DFT results

Formula	Space group	Case	Method	Average H–Si bond length over 4 bonds to the defect H [Å]
3C-SiC	F-43m	interstitial H, 3C polytype, charge -1, Td symmetry	HSE06 at r²SCAN's lattice	1.812